Computed values

| formula | symmetry | expt. | method | remark | result |
|---|---|---|---|---|---|
| Sn2Si3CGe4 | R3m | - | PET-OMAD-S (machine-learned potential) | - | Voigt–Reuss–Hill shear modulus 41.20 GPa; isotropic Young's modulus in the Voigt–Reuss–Hill (VRH) scheme 104.4 GPa; elastic stiffness constant C$_{11}$ 130.3 GPa; elastic stiffness constant C$_{12}$ 44.30 GPa; elastic stiffness constant C$_{13}$ 42.18 GPa; elastic stiffness constant C$_{33}$ 156.9 GPa |
| TmLa intermetallic | P$\bar{6}$m2 | - | MACE-MPA-0 (machine-learned potential) | - | Voigt–Reuss–Hill shear modulus 15.04 GPa; isotropic Young's modulus in the Voigt–Reuss–Hill (VRH) scheme 39.41 GPa; elastic stiffness constant C$_{11}$ 51.23 GPa; elastic stiffness constant C$_{12}$ 26.06 GPa; elastic stiffness constant C$_{13}$ 22.15 GPa; elastic stiffness constant C$_{33}$ 70.34 GPa |
| 4H-silicon carbide | - | Young's modulus = 405 GPa (4-layer polytype, ceramic, mixed 4H/6H, powder with 3.36 wt% O, 3.15 g/cm3), Poisson's ratio = 0.14 (4H, single crystal, 298 K), Knoop hardness = 24.26 GPa (4-layer polytype, ceramic, 300 g load, mixed 4H/6H, powder with 0.6 wt% O); SiC (hexagonal (α)): shear modulus = 192 GPa (ceramic, 293 K, high purity, hot-pressed powder) | GGA-PBE | - | Voigt–Reuss–Hill shear modulus 186.1 GPa; isotropic Young's modulus in the Voigt–Reuss–Hill (VRH) scheme 432.3 GPa; ΔE (vs. P3m1 phase) -0.95 meV/atom; Poisson's ratio ν$_H$ in the Hill approximation 0.162; empirically predicted hardness H$_V$ 28.10 GPa |
| Be$_3$CdS$_2$Te$_2$ | R3m | - | MACE-MPA-0 (machine-learned potential) | - | Voigt–Reuss–Hill shear modulus 25.65 GPa; isotropic Young's modulus in the Voigt–Reuss–Hill (VRH) scheme 66.66 GPa; elastic stiffness constant C$_{11}$ 86.82 GPa; elastic stiffness constant C$_{12}$ 41.27 GPa; elastic stiffness constant C$_{13}$ 29.79 GPa; elastic stiffness constant C$_{33}$ 125.6 GPa |
| perovskite SrTaNO$_2$ | I4/mcm | - | GGA-PBEsol | - | Voigt–Reuss–Hill shear modulus 127.4 GPa; isotropic Young's modulus in the Voigt–Reuss–Hill (VRH) scheme 312.8 GPa; ΔE (vs. C2/m phase) 19.51 meV/atom; Poisson's ratio ν$_H$ in the Hill approximation 0.227; longitudinal acoustic velocity (polycrystalline average) 6.645 km/s |
| ordered CuMnAs$_{0.5}$Sb$_{0.5}$ | P4mm | - | MACE-MPA-0 (machine-learned potential) | not the ground state | Voigt–Reuss–Hill shear modulus 14.15 GPa; isotropic Young's modulus in the Voigt–Reuss–Hill (VRH) scheme 39.11 GPa; elastic stiffness constant C$_{11}$ 83.07 GPa; elastic stiffness constant C$_{12}$ 25.82 GPa; elastic stiffness constant C$_{13}$ 44.97 GPa; elastic stiffness constant C$_{33}$ 117.5 GPa |
| CaHfNi4Si4 | C2/m | - | PET-OMat-S (machine-learned potential) | - | Voigt–Reuss–Hill shear modulus 63.03 GPa; isotropic Young's modulus in the Voigt–Reuss–Hill (VRH) scheme 164.5 GPa |
| Hg2SSe | P3m1 | - | PET-MAD-S 1.6 (machine-learned potential) | - | Voigt–Reuss–Hill shear modulus 13.34 GPa; isotropic Young's modulus in the Voigt–Reuss–Hill (VRH) scheme 36.72 GPa; elastic stiffness constant C$_{11}$ 67.89 GPa; elastic stiffness constant C$_{12}$ 43.69 GPa; elastic stiffness constant C$_{13}$ 35.69 GPa; elastic stiffness constant C$_{33}$ 79.90 GPa |
| rock-salt tin monophosphide | - | - | PET-MAD-S 1.6 (machine-learned potential) | - | Voigt–Reuss–Hill shear modulus 40.62 GPa; isotropic Young's modulus in the Voigt–Reuss–Hill (VRH) scheme 102.7 GPa; elastic stiffness constant C$_{11}$ 151.3 GPa; elastic stiffness constant C$_{12}$ 33.11 GPa; elastic stiffness constant C$_{44}$ 31.48 GPa; Poisson's ratio ν$_H$ in the Hill approximation 0.264 |
| Nb3CrN4 | C2/m | - | MACE-MPA-0 (machine-learned potential) | not the ground state | Voigt–Reuss–Hill shear modulus 85.58 GPa; isotropic Young's modulus in the Voigt–Reuss–Hill (VRH) scheme 231.3 GPa; Poisson's ratio ν$_H$ in the Hill approximation 0.351; longitudinal acoustic velocity (polycrystalline average) 6.999 km/s; transverse wave speed c$_T$ in a polycrystalline solid 3.349 km/s; elastic Debye temperature θ$_D$ 511.7 K |
| ordered HfSi$_{0.5}$Ge$_{0.5}$O$_4$ | Imm2 | - | SevenNet-0+D3(BJ) (machine-learned potential) | - | Voigt–Reuss–Hill shear modulus 93.65 GPa; isotropic Young's modulus in the Voigt–Reuss–Hill (VRH) scheme 244.9 GPa; Poisson's ratio ν$_H$ in the Hill approximation 0.307; longitudinal acoustic velocity (polycrystalline average) 6.649 km/s; transverse wave speed c$_T$ in a polycrystalline solid 3.506 km/s; elastic Debye temperature θ$_D$ 530.6 K |
| TaVN$_2$ (tantalum vanadium nitride) | P$\bar{6}$ | - | SevenNet-0 (machine-learned potential) | - | Voigt–Reuss–Hill shear modulus 24.26 GPa; isotropic Young's modulus in the Voigt–Reuss–Hill (VRH) scheme 70.38 GPa; elastic stiffness constant C$_{11}$ 245.9 GPa; elastic stiffness constant C$_{12}$ 236.1 GPa; elastic stiffness constant C$_{13}$ 187.5 GPa; elastic stiffness constant C$_{33}$ 451.5 GPa |
| PbMgSe$_2$ (lead magnesium selenide) | R$\bar{3}$m | - | SevenNet-0 (machine-learned potential) | - | Voigt–Reuss–Hill shear modulus 26.82 GPa; isotropic Young's modulus in the Voigt–Reuss–Hill (VRH) scheme 70.15 GPa; elastic stiffness constant C$_{11}$ 86.15 GPa; elastic stiffness constant C$_{12}$ 39.79 GPa; elastic stiffness constant C$_{13}$ 46.96 GPa; elastic stiffness constant C$_{33}$ 114.5 GPa |
| ordered Hg$_{0.5}$Zn$_{0.5}$S | P3m1 | - | PET-OMAD-S+D3(BJ) (machine-learned potential) | - | Voigt–Reuss–Hill shear modulus 21.11 GPa; isotropic Young's modulus in the Voigt–Reuss–Hill (VRH) scheme 57.56 GPa; elastic stiffness constant C$_{11}$ 92.64 GPa; elastic stiffness constant C$_{12}$ 54.94 GPa; elastic stiffness constant C$_{13}$ 52.78 GPa; elastic stiffness constant C$_{33}$ 130.2 GPa |
| Zr5SiN8 | I-4 | - | PET-OMat-S (machine-learned potential) | - | Voigt–Reuss–Hill shear modulus 29.31 GPa; isotropic Young's modulus in the Voigt–Reuss–Hill (VRH) scheme 80.75 GPa; elastic stiffness constant C$_{11}$ 145.2 GPa; elastic stiffness constant C$_{12}$ 131.4 GPa; elastic stiffness constant C$_{13}$ 61.32 GPa; elastic stiffness constant C$_{33}$ 191.6 GPa |
| Na$_2$CdSnO$_4$ (sodium cadmium tin oxide) | P$\bar{6}$m2 | - | MACE-MPA-0 (machine-learned potential) | - | Voigt–Reuss–Hill shear modulus 22.45 GPa; isotropic Young's modulus in the Voigt–Reuss–Hill (VRH) scheme 60.29 GPa; elastic stiffness constant C$_{11}$ 112.7 GPa; elastic stiffness constant C$_{12}$ 89.27 GPa; elastic stiffness constant C$_{13}$ 31.23 GPa; elastic stiffness constant C$_{33}$ 80.26 GPa |